Simulation summary

| crystal | symmetry | system | functional | remark | result |
|---|---|---|---|---|---|
| alpha-quartz SiO2 | P3221 | Cd on Si's site, in its lowest form at each charge | r2SCAN meta-GGA | a doubtful state; depends on the cell's size; not checked against measurements | relaxation volume ΔV_rel of the 0 charge state 2.1 Å³; dE_f/dε for biaxial strain in the (001) plane, tension positive, q = 0 41 meV/%; dE_f/dε for uniaxial stress ∥ [100] (ε > 0 in tension, q = 0, min. over orientations) -77 meV/%; dE_f/dε for uniaxial stress ∥ [100] (ε > 0 in tension, q = 0, max. over orientations) 153 meV/% |
| single Rh-for-Ni substitution 2.1 Å under the mixed Al–Ni termination of NiAl(110) | - | - | rev-vdW-DF2 | - | Rh height above the topmost atoms of the clean surface -2.14 Å; Rh off-centering distance 0.01 Å; d_min(Rh–Al) 2.52 Å; d_min(Rh–Ni) 2.83 Å; Bader charge of the rhodium atom -2.35 e; largest shift in a host atom's position 0.05 Å |
| reaction MoCp(CO)2(NO)* + O* → Mo(cyclo[CCHCHCHCH])(CO)2(NO)* + OH* on Mo(111) | - | - | r2SCAN+rVV10//rev-vdW-DF2 | this method puts whole depositions too far uphill | ΔE_rxn (species adsorbed separately) 1.03 eV |
| initially bare anatase TiO2(101), after adsorbing 7.8 HF per nm² | - | 1.16 nm² cell | HSE06//r2SCAN+rVV10 | a rebuilt layer, which a real surface needn't reach | vacuum potential energy step change from the unmodified surface, relative to the deep-slab potential 0.51 eV |
| Mg-doped polar orthorhombic Hf0.5Zr0.5O2 (Pca2₁) with Mg on 3.12% of cation sites and charge-compensating vacancies on 1.56% of O sites | - | (001)-oriented film at -2% epitaxial strain, biaxial, one Zr16Hf15MgO63 special quasirandom structure, uniform switching in which polar layers become spacers and vice versa | HSE06 on r2SCAN+rVV10 geometries | not checked against measurements | polarization switching barrier 58.3 meV per formula unit |
| SiClF3 adsorbate on TaSi2(10-12), Si-terminated | - | - | optB88-vdW//rev-vdW-DF2 | the same calculation in rev-vdW-DF2 missed its lab check on binding energies | Gibbs adsorption energy within the harmonic approximation at 200 °C and 10 Pa 0.79 eV; Gibbs adsorption energy within the harmonic approximation at 300 °C and 10 Pa 1.02 eV; Gibbs adsorption energy within the harmonic approximation at 400 °C and 10 Pa 1.24 eV |
| low-density a-InGaZnO4 (ρ = 4.75 g/cm³) | - | Ga atom (bonded to 4 O at 1.83 to 1.86 Å) (the lower in coupling of 2 such), non-defective cell, melt-quench realization 8 | r2SCAN meta-GGA | such values missed their lab check; a learned potential made the glass | ⁷¹Ga quadrupole coupling C_Q (eQV_zz/h) -16.8 MHz; ηQ 0.38 |
| lithium nickel nitride Li5Ni3N3 | P-62m | DFT-r2SCAN optimised crystal structure | DFT (PBEsol) | - | average carrier speed at the Fermi level 5.84 ×10⁵ m/s |
| rutile TiO2 | - | (001) film clamped to the lattice of RhO2, space group P42/mnm, the ideal rutile cell's axes a ≤ b, single domain at 0 K and fixed strain | DFT-LDA | the same calculation in r2SCAN+rVV10 missed its lab check; undoped rutile TiO2 comes out much too soft | secant permittivity along the film normal between ±1 MV/cm 193; out-of-plane induced polarization at 1 MV/cm 16.97 μC/cm2; capacitive energy density at 1 MV/cm (E ⊥ film plane) 8.20 J/cm³ |
| displacement of 2 H2O from [Ru(H2O)6]²⁺(aq) by C2H4NO2⁻(aq) to form [Ru(C2H4NO2)(H2O)4]⁺(aq) | - | ligand, in any protonation state: glycinate | r2SCAN-D4/SMD//B3LYP-D4 with no outer waters | the same calculation in ωB97M-V/SMD missed its lab check; the method's mean absolute error on like measurements is 8.8 log units | log10 of the stability constant at 25 °C 20.7 |
| SiMe3(NMe2) adsorbed on hydroxylated hexagonal La2O3(0001), with 10.0 OH per nm² | - | molecularly adsorbed at 0.83 per nm² | rev-vdW-DF2//r2SCAN+rVV10 | not checked against measurements; one of several forms of this termination; the surface is metastable, as it has a lower form | adsorption energy, negative when adsorption is favourable -0.68 eV |
| W at the coincidence boundary between Ru (0001) and WC-prototype TaN (0001) terminated by N | - | interfacial solute density of one atom per 1.01 nm², 16:13 surface cells in coincidence at 13.9°, TaN side strained by 2.2% and 2.2% | DFT (PBEsol) | not checked against measurements; an idealized interface, with no sites tried inside the TaN | segregation energy at the most stable site, relative to a substitutional site in bulk Ru (negative = favorable segregation) -0.79 eV |